First-principles data

[Hf(C6H4O2)2(H2O)3] (solvent: water), distorted pentagonal bipyramidal, singlet, ligand bound by 4 phenolic O; ligand, in any protonation state: catecholate / B3LYP-D4/C-PCM with no outer waters / shortest bond length from Hf to the ligand's phenolic O: 2.058 Å / longest bond length from Hf to the ligand's phenolic O: 2.160 Å / shortest Hf–OH2 bond length: 2.270 Å / max. hafnium–water bond length r(Hf–Ow): 2.291 Å